First-principles data

At the r²SCAN level, cryolite-type sodium hexafluoroindate shows a magnetic moment of 0.00 Bohr magnetons per atom.

At the r²SCAN+U+rVV10 level, LuWO4 (P2/c) shows a computed Eg (direct) of 1.58 eV.

At the r²SCAN+rVV10 level, Mg3Te2S (P3m1, no. 156) shows an average volume per atom of 29.4 Å^3/atom.

In experiments on CsMgCl3 (P63/mmc), the density is 3.07 g/cm³ (hexagonal, CsNiCl3 type, single crystal, directly measured density). At the r²SCAN level, hexagonal cesium magnesium chloride (P6_3/mmc, no. 194) shows a calculated density of 3.07 g/cc, an energy relative to competing phases of -31 meV atom⁻¹ and a cohesive energy of 3.54 eV per atom.